{"formula": "rutile TiO2 with 1 Ti replaced by Si in a supercell of 16 formula units", "case": "stress-free, space group Fmm2, the ideal rutile cell's axes a ≤ b, single domain at 0 K and fixed strain", "xc": "PBEsol", "remark": "the same calculation in r2SCAN+rVV10 missed its lab check; functionals disagree on whether it's polar; seems to include a switch that may be irreversible; the cell is polar, so this may be a frozen ferroelectric's response; undoped rutile TiO2 comes out much too soft", "differential permittivity along c averaged over fields from −1 to +1 MV/cm": 270, "polarization change ΔP from 0 to 1 MV/cm along the stiffer of the ±c directions [μC cm⁻²]": 19.15, "charged energy density at 1 MV/cm along c, in the less polarisable sense [J/cm³]": 7.99, "field-induced polarisation along c at 1 MV/cm, softer sense [μC cm⁻²]": 28.56, "dielectric energy storage density at 1 MV/cm along the more polarizable of the +c and −c directions [J/cm³]": 8.04}
{"formula": "perovskite SrTiO3 with 3 Ba for Sr in 4 formula units", "case": "lowest arrangement found, stress-free, space group Pm, pseudocubic axes a ≤ b ≤ c, single domain at 0 K and fixed strain", "xc": "PBEsol", "remark": "the same calculation in r2SCAN+rVV10 missed its lab check; a lower form of the perovskite cell exists; seems to include a switch that may be irreversible; the cell is polar, so this may be a frozen ferroelectric's response; omits the quantum motion that keeps real SrTiO3 non-polar", "ΔD/(ε_0 ΔE) along a between E = ±1 MV/cm": 270, "electric-field-induced polarisation at 1 MV/cm along the stiffer of the ±a directions [μC cm⁻²]": 5.81, "energy storage density at 1 MV/cm along the a axis, in the stiffer sense [J/cm³]": 2.65, "a-axis polarisation induced by a field of 1 MV/cm in the more polarisable sense [μC cm⁻²]": 41.85, "volumetric energy density on charging to 1 MV cm⁻¹ in the dielectrically softer sense along a [J/cm³]": 3.84}
{"formula": "TiO2 (anatase, 16 f.u.) with 4 of the Ti sites occupied by Al and 2 of the O sites vacant", "case": "minimum-energy configuration among those examined, no residual stress, sp. gr. P-1, anatase parent-cell axes (a ≤ b), monodomain at constant strain and 0 K", "xc": "LDA", "remark": "the same calculation in r2SCAN+rVV10 missed its lab check; a lower form of the anatase cell exists", "effective k value along b over ±1 MV/cm": 20.3, "ΔP_b from 0 to 1 MV/cm (E ∥ b) [μC cm⁻²]": 1.71, "stored energy density at 1 MV/cm along the b axis [J/cm³]": 0.85}
{"formula": "rutile TiO2 with 1 Ti replaced by Ge in a supercell of 8 formula units", "case": "commensurately strained (101) thin film on MoO2, film space group P1, ideal rutile frame, monodomain, mechanically clamped (constant strain), 0 K", "xc": "PBEsol", "remark": "the same calculation in r2SCAN+rVV10 missed its lab check; the cell is polar, so this may be a frozen ferroelectric's response; undoped rutile TiO2 comes out much too soft", "large-signal ε_r (E ⊥ film plane, ±1 MV/cm)": 93.7, "field-induced polarization perpendicular to the film at 1 MV/cm, for the stiffer field polarity [μC cm⁻²]": 8.17, "stored energy density at an out-of-plane field of 1 MV/cm in the stiffer direction [J/cm³]": 4.05}
{"formula": "LaAlO3 (perovskite)", "case": "(001) film at +3% biaxial strain, space group Imma, pseudocubic axes a ≤ b, single domain at 0 K and fixed strain", "xc": "LDA", "remark": "not checked against measurements", "large-signal ε_r (E ⊥ film plane, ±1 MV/cm)": 23.2, "out-of-plane induced polarization at 1 MV/cm [μC cm⁻²]": 1.96, "stored energy density at an out-of-plane field of 1 MV/cm [J/cm³]": 0.98}
{"formula": "TiO2:Al,F (rutile, 1 Al_Ti + 1 F_O in 8 f.u.)", "case": "lowest-energy ordering found, (110) film commensurate with its RuO2 substrate, monoclinic Cm, ideal rutile axes chosen so that a ≤ b, single domain, mechanically clamped response at 0 K", "xc": "r2SCAN+rVV10 with PBEsol's Born charges and ε∞", "remark": "this method missed its lab check; seems to include a switch that may be irreversible; the cell is polar, so this may be a frozen ferroelectric's response; undoped rutile TiO2 comes out much too soft", "large-signal ε_r (E ⊥ film plane, ±1 MV/cm)": 151, "field-induced polarization perpendicular to the film at 1 MV/cm, for the stiffer field polarity [μC cm⁻²]": 9.49, "stored energy density at an out-of-plane field of 1 MV/cm in the stiffer direction [J/cm³]": 4.41}
{"formula": "oxygen-deficient Al-doped rutile TiO2 (2 Ti-site Al and 1 O vacancy in 16 f.u.)", "case": "lowest arrangement found, (001) film at -1% biaxial strain, space group Fmm2, the ideal rutile cell's axes a ≤ b, single domain at 0 K and fixed strain", "xc": "r2SCAN+rVV10 with PBEsol's Born charges and ε∞", "remark": "this method missed its lab check; the rutile cell can't hold a distortion that may lower it; functionals disagree on whether it's polar; the cell is polar, so this may be a frozen ferroelectric's response; undoped rutile TiO2 comes out much too soft", "large-signal ε_r (E ⊥ film plane, ±1 MV/cm)": 202, "out-of-plane induced polarization at 1 MV/cm [μC cm⁻²]": 17.77, "stored energy density at an out-of-plane field of 1 MV/cm [J/cm³]": 6.78}
{"formula": "anatase (TiO2)_8 containing 1 substitutional Sn at Ti positions", "case": "(101) layer, 0% equibiaxial strain, P-42m monodomain, undistorted anatase axes, constant-strain conditions at 0 K", "xc": "r2SCAN+rVV10 with PBEsol's Born charges and ε∞", "remark": "this method missed its lab check", "large-signal ε_r (E ⊥ film plane, ±1 MV/cm)": 50.6, "field-induced polarization perpendicular to the film at 1 MV/cm, for the stiffer field polarity [μC cm⁻²]": 4.33, "stored energy density at an out-of-plane field of 1 MV/cm in the stiffer direction [J/cm³]": 2.14}
{"formula": "nitrogen- and fluorine-doped TiO2 anatase (1 N and 1 F in place of oxygen in 8 formula units)", "case": "lowest arrangement found, stress-free, space group Cmm2, the ideal anatase cell's axes a ≤ b, single domain at 0 K and fixed strain", "xc": "r2SCAN+rVV10 with PBEsol's Born charges and ε∞", "remark": "this method missed its lab check", "effective k value along b over ±1 MV/cm": 60.1, "ΔP_b from 0 to 1 MV/cm (E ∥ b) [μC cm⁻²]": 5.23, "stored energy density at 1 MV/cm along the b axis [J/cm³]": 2.60}
{"formula": "(110)-stacked superlattice of perovskite-structured SrTiO3 and BaZrO3", "case": "3 and 1 cation planes in turn, stress-free, space group Pmc21, pseudocubic axes a ≤ b, single domain at 0 K and fixed strain", "xc": "LDA", "remark": "the same calculation in r2SCAN+rVV10 missed its lab check; the cell is polar, so this may be a frozen ferroelectric's response; its symmetry isn't settled; omits the quantum motion that keeps real SrTiO3 non-polar", "relative permittivity perpendicular to the layers, evaluated between ±1 MV/cm": 82.5, "field-induced out-of-plane polarization at 1 MV/cm [μC cm⁻²]": 7.22, "energy storage density (ESD) for a cross-plane field of 1 MV/cm [J/cm³]": 3.57}
{"formula": "perovskite cell of 8 SrTiO3 units with 4 of its strontium atoms replaced by barium", "case": "one quasi-random cell, (001) film at +2% biaxial strain, space group Ama2, pseudocubic axes a ≤ b, single domain at 0 K and fixed strain", "xc": "PBEsol", "remark": "the same calculation in r2SCAN+rVV10 missed its lab check; for one orientation of the dopants; the cell is polar, so this may be a frozen ferroelectric's response; omits the quantum motion that keeps real SrTiO3 non-polar", "large-signal ε_r (E ⊥ film plane, ±1 MV/cm)": 102, "out-of-plane induced polarization at 1 MV/cm [μC cm⁻²]": 8.93, "stored energy density at an out-of-plane field of 1 MV/cm [J/cm³]": 4.27}
{"formula": "BaTiO3 (perovskite)", "case": "(110) film at -2% biaxial strain, space group Amm2, pseudocubic axes a ≤ b, single domain at 0 K and fixed strain", "xc": "PBEsol", "remark": "the same calculation in r2SCAN+rVV10 missed its lab check; the cell is polar, so this may be a frozen ferroelectric's response", "large-signal ε_r (E ⊥ film plane, ±1 MV/cm)": 41.2, "field-induced polarization perpendicular to the film at 1 MV/cm, for the stiffer field polarity [μC cm⁻²]": 3.24, "stored energy density at an out-of-plane field of 1 MV/cm in the stiffer direction [J/cm³]": 1.57}
{"formula": "anatase TiO2 with 1 Mg_Ti + 1 Mg_i per 16 f.u.", "case": "lowest arrangement found, stress-free, space group Pmm2, the ideal anatase cell's axes a ≤ b, single domain at 0 K and fixed strain", "xc": "LDA", "remark": "the same calculation in r2SCAN+rVV10 missed its lab check; the cell is polar, so this may be a frozen ferroelectric's response", "ΔD/(ε_0 ΔE) along a between E = ±1 MV/cm": 66.3, "P_ind along a at 1 MV/cm [μC cm⁻²]": 5.78, "stored energy density ∫E dP from 0 to 1 MV/cm along a [J/cm³]": 2.77}
{"formula": "perovskite cell of 8 SrTiO3 units with 1 of its strontium atoms replaced by magnesium", "case": "stress-free, space group Amm2, pseudocubic axes a ≤ b ≤ c, single domain at 0 K and fixed strain", "xc": "r2SCAN+rVV10 with PBEsol's Born charges and ε∞", "remark": "this method missed its lab check; the cell is polar, so this may be a frozen ferroelectric's response; omits the quantum motion that keeps real SrTiO3 non-polar", "ΔD/(ε_0 ΔE) along a between E = ±1 MV/cm": 118, "P_ind along a at 1 MV/cm [μC cm⁻²]": 10.33, "stored energy density ∫E dP from 0 to 1 MV/cm along a [J/cm³]": 4.53}
{"formula": "anatase-type TiO2", "case": "(100) film at +0.5% biaxial strain, space group Imma, the ideal anatase cell's axes, single domain at 0 K and fixed strain", "xc": "LDA", "remark": "the same calculation in r2SCAN+rVV10 missed its lab check", "large-signal ε_r (E ⊥ film plane, ±1 MV/cm)": 50.4, "out-of-plane induced polarization at 1 MV/cm [μC cm⁻²]": 4.38, "stored energy density at an out-of-plane field of 1 MV/cm [J/cm³]": 2.17}
{"formula": "Ruddlesden-Popper Ca3Sn2O7", "case": "stress-free, space group Cmc21, the ideal Ruddlesden-Popper cell's axes a ≤ b, single domain at 0 K and fixed strain", "xc": "LDA", "remark": "not checked against measurements", "differential permittivity along c averaged over fields from −1 to +1 MV/cm": 14.4, "ΔP_c at 1 MV/cm [μC cm⁻²]": 1.19, "energy-storage density W at E = 1 MV/cm (E ∥ c) [J/cm³]": 0.60}
{"formula": "rutile TiO2 with 2 Sc for Ti and 2 Ta for Ti in 8 formula units", "case": "lowest arrangement found, stress-free, space group Imma, the ideal rutile cell's axes a ≤ b, single domain at 0 K and fixed strain", "xc": "LDA", "remark": "the same calculation in r2SCAN+rVV10 missed its lab check; functionals disagree on whether it's polar; undoped rutile TiO2 comes out much too soft", "differential permittivity along c averaged over fields from −1 to +1 MV/cm": 225, "ΔP_c at 1 MV/cm [μC cm⁻²]": 19.81, "energy-storage density W at E = 1 MV/cm (E ∥ c) [J/cm³]": 7.72}
{"formula": "perovskite cell of 8 CaTiO3 units with 1 of its titanium atoms replaced by tin", "case": "stress-free, space group P1, pseudocubic axes a ≤ b ≤ c, single domain at 0 K and fixed strain", "xc": "r2SCAN+rVV10 with PBEsol's Born charges and ε∞", "remark": "this method missed its lab check; functionals disagree on how polar it is; the cell is polar, so this may be a frozen ferroelectric's response; r2SCAN+rVV10 overestimates undoped CaTiO3's permittivity", "ΔD/(ε_0 ΔE) along a between E = ±1 MV/cm": 152, "electric-field-induced polarisation at 1 MV/cm along the stiffer of the ±a directions [μC cm⁻²]": 13.30, "energy storage density at 1 MV/cm along the a axis, in the stiffer sense [J/cm³]": 5.20, "a-axis polarisation induced by a field of 1 MV/cm in the more polarisable sense [μC cm⁻²]": 13.51, "volumetric energy density on charging to 1 MV cm⁻¹ in the dielectrically softer sense along a [J/cm³]": 4.89}
{"formula": "SrHfO3 (perovskite)", "case": "single-domain (110) film, -2% biaxial epitaxial strain, Pnma, a_pc ≤ b_pc, at 0 K and constant strain", "xc": "LDA", "remark": "not checked against measurements", "large-signal ε_r (E ⊥ film plane, ±1 MV/cm)": 27.7, "out-of-plane induced polarization at 1 MV/cm [μC cm⁻²]": 2.36, "stored energy density at an out-of-plane field of 1 MV/cm [J/cm³]": 1.18}
{"formula": "rutile TiO2 with 2 Al for Ti and 1 O vacancy in 8 formula units", "case": "lowest arrangement found, (110) film strained 50% of the way to the lattice of RuO2, space group Cm, the ideal rutile cell's axes a ≤ b, single domain at 0 K and fixed strain", "xc": "LDA", "remark": "the same calculation in r2SCAN+rVV10 missed its lab check; undoped rutile TiO2 comes out much too soft", "large-signal ε_r (E ⊥ film plane, ±1 MV/cm)": 34.6, "field-induced polarization perpendicular to the film at 1 MV/cm, for the stiffer field polarity [μC cm⁻²]": 2.77, "stored energy density at an out-of-plane field of 1 MV/cm in the stiffer direction [J/cm³]": 1.36}
{"formula": "rutile TiO2 with 2 Y for Ti and 1 O vacancy in 8 formula units", "case": "lowest arrangement found, (001) film at -2% biaxial strain, space group C2, the ideal rutile cell's axes a ≤ b, single domain at 0 K and fixed strain", "xc": "LDA", "remark": "the same calculation in r2SCAN+rVV10 missed its lab check; the cell is polar, so this may be a frozen ferroelectric's response; its symmetry isn't settled; undoped rutile TiO2 comes out much too soft", "large-signal ε_r (E ⊥ film plane, ±1 MV/cm)": 62.2, "out-of-plane induced polarization at 1 MV/cm [μC cm⁻²]": 5.42, "stored energy density at an out-of-plane field of 1 MV/cm [J/cm³]": 2.63}
{"formula": "anatase-type TiO2", "case": "(001) film clamped to the lattice of CaRuO3, space group I41/amd, the ideal anatase cell's axes a ≤ b, single domain at 0 K and fixed strain", "xc": "r2SCAN+rVV10 with PBEsol's Born charges and ε∞", "remark": "this method missed its lab check", "large-signal ε_r (E ⊥ film plane, ±1 MV/cm)": 27.2, "out-of-plane induced polarization at 1 MV/cm [μC cm⁻²]": 2.32, "stored energy density at an out-of-plane field of 1 MV/cm [J/cm³]": 1.16}
{"formula": "perovskite SrTiO3 with 1 Sr replaced by Y and 1 Ti by Al in a supercell of 8 formula units", "case": "single-domain crystal at 0 K modeled by one zero-stress SQS, strain held fixed, space group P1, pseudocubic lattice constants a ≤ b ≤ c", "xc": "r2SCAN+rVV10 with PBEsol's Born charges and ε∞", "remark": "this method missed its lab check; the cell is polar, so this may be a frozen ferroelectric's response; omits the quantum motion that keeps real SrTiO3 non-polar", "ΔD/(ε_0 ΔE) along a between E = ±1 MV/cm": 136, "electric-field-induced polarisation at 1 MV/cm along the stiffer of the ±a directions [μC cm⁻²]": 10.03, "energy storage density at 1 MV/cm along the a axis, in the stiffer sense [J/cm³]": 4.14, "a-axis polarisation induced by a field of 1 MV/cm in the more polarisable sense [μC cm⁻²]": 13.79, "volumetric energy density on charging to 1 MV cm⁻¹ in the dielectrically softer sense along a [J/cm³]": 5.36}
{"formula": "oxygen-deficient Y-doped rutile TiO2 (2 Ti-site Y and 1 O vacancy in 8 f.u.)", "case": "MoO2-clamped (101) epitaxial film, most stable arrangement identified, space group P1, ideal rutile axis convention, fixed-strain monodomain values at 0 K", "xc": "r2SCAN+rVV10 with PBEsol's Born charges and ε∞", "remark": "this method missed its lab check; undoped rutile TiO2 comes out much too soft", "large-signal ε_r (E ⊥ film plane, ±1 MV/cm)": 39.7, "field-induced polarization perpendicular to the film at 1 MV/cm, for the stiffer field polarity [μC cm⁻²]": 3.39, "stored energy density at an out-of-plane field of 1 MV/cm in the stiffer direction [J/cm³]": 1.68}
{"formula": "rutile TiO2 with 2 Ga for Ti and 1 O vacancy in 8 formula units", "case": "lowest arrangement found, (001) film at +2% biaxial strain, space group P1, the ideal rutile cell's axes a ≤ b, single domain at 0 K and fixed strain", "xc": "PBEsol", "remark": "the same calculation in r2SCAN+rVV10 missed its lab check; the cell is polar, so this may be a frozen ferroelectric's response; undoped rutile TiO2 comes out much too soft", "large-signal ε_r (E ⊥ film plane, ±1 MV/cm)": 55.1, "field-induced polarization perpendicular to the film at 1 MV/cm, for the stiffer field polarity [μC cm⁻²]": 4.75, "stored energy density at an out-of-plane field of 1 MV/cm in the stiffer direction [J/cm³]": 2.36}
{"formula": "perovskite CaTiO3", "case": "(001) film at +2% biaxial strain, space group Pmn21, pseudocubic axes a ≤ b, single domain at 0 K and fixed strain", "xc": "PBEsol", "remark": "the same calculation in r2SCAN+rVV10 missed its lab check; the cell is polar, so this may be a frozen ferroelectric's response; r2SCAN+rVV10 overestimates undoped CaTiO3's permittivity", "large-signal ε_r (E ⊥ film plane, ±1 MV/cm)": 79.5, "out-of-plane induced polarization at 1 MV/cm [μC cm⁻²]": 6.95, "stored energy density at an out-of-plane field of 1 MV/cm [J/cm³]": 3.38}
{"formula": "Ruddlesden-Popper Sr3Zr2O7", "case": "(001) film at +2% biaxial strain, space group Cmc21, the ideal Ruddlesden-Popper cell's axes a ≤ b, single domain at 0 K and fixed strain", "xc": "r2SCAN+rVV10 with PBEsol's Born charges and ε∞", "remark": "not checked against measurements; the cell is polar, so this may be a frozen ferroelectric's response", "large-signal ε_r (E ⊥ film plane, ±1 MV/cm)": 17.1, "out-of-plane induced polarization at 1 MV/cm [μC cm⁻²]": 1.42, "stored energy density at an out-of-plane field of 1 MV/cm [J/cm³]": 0.71}
{"formula": "CaHfO3 (perovskite)", "case": "single-domain (110) film, +2% biaxial epitaxial strain, Pnma, a_pc ≤ b_pc, at 0 K and constant strain", "xc": "r2SCAN+rVV10 with PBEsol's Born charges and ε∞", "remark": "not checked against measurements", "large-signal ε_r (E ⊥ film plane, ±1 MV/cm)": 24.0, "out-of-plane induced polarization at 1 MV/cm [μC cm⁻²]": 2.04, "stored energy density at an out-of-plane field of 1 MV/cm [J/cm³]": 1.02}
{"formula": "perovskite cell of 4 SrTiO3 units with 1 of its strontium atoms replaced by barium", "case": "(111) film at +2% biaxial strain, space group Pm, pseudocubic axes a ≤ b ≤ c, single domain at 0 K and fixed strain", "xc": "r2SCAN+rVV10 with PBEsol's Born charges and ε∞", "remark": "this method missed its lab check; for one orientation of the dopants; the cell is polar, so this may be a frozen ferroelectric's response; omits the quantum motion that keeps real SrTiO3 non-polar", "large-signal ε_r (E ⊥ film plane, ±1 MV/cm)": 71.3, "field-induced polarization perpendicular to the film at 1 MV/cm, for the stiffer field polarity [μC cm⁻²]": 6.03, "stored energy density at an out-of-plane field of 1 MV/cm in the stiffer direction [J/cm³]": 3.03}
{"formula": "oxygen-deficient Pb-doped rutile TiO2 (1 Ti-site Pb and 1 O vacancy in 12 f.u.)", "case": "lowest arrangement found, stress-free, space group Pm, the ideal rutile cell's axes a ≤ b, single domain at 0 K and fixed strain", "xc": "LDA", "remark": "the same calculation in r2SCAN+rVV10 missed its lab check; the rutile cell is partly reconstructed; the rutile cell can't hold a distortion that may lower it; the cell is polar, so this may be a frozen ferroelectric's response; undoped rutile TiO2 comes out much too soft", "differential permittivity along c averaged over fields from −1 to +1 MV/cm": 183, "polarization change ΔP from 0 to 1 MV/cm along the stiffer of the ±c directions [μC cm⁻²]": 15.12, "charged energy density at 1 MV/cm along c, in the less polarisable sense [J/cm³]": 6.72, "field-induced polarisation along c at 1 MV/cm, softer sense [μC cm⁻²]": 17.10, "dielectric energy storage density at 1 MV/cm along the more polarizable of the +c and −c directions [J/cm³]": 6.27}
{"formula": "16-formula-unit anatase TiO2 cell containing 1 Pb_Ti and 1 oxygen vacancy (V_O)", "case": "lowest arrangement found, stress-free, space group Pm, the ideal anatase cell's axes a ≤ b, single domain at 0 K and fixed strain", "xc": "r2SCAN+rVV10 with PBEsol's Born charges and ε∞", "remark": "this method missed its lab check; the cell is polar, so this may be a frozen ferroelectric's response", "effective k value along b over ±1 MV/cm": 68.8, "ΔP_b from 0 to 1 MV/cm (E ∥ b) [μC cm⁻²]": 6.00, "stored energy density at 1 MV/cm along the b axis [J/cm³]": 2.69}
{"formula": "rutile TiO2 with 1 Ti replaced by Zr in a supercell of 16 formula units", "case": "stress-free, space group Fmm2, the ideal rutile cell's axes a ≤ b, single domain at 0 K and fixed strain", "xc": "PBEsol", "remark": "the same calculation in r2SCAN+rVV10 missed its lab check; functionals disagree on whether it's polar; the cell is polar, so this may be a frozen ferroelectric's response; undoped rutile TiO2 comes out much too soft", "effective k value along b over ±1 MV/cm": 287, "ΔP_b from 0 to 1 MV/cm (E ∥ b) [μC cm⁻²]": 25.32, "stored energy density at 1 MV/cm along the b axis [J/cm³]": 8.02}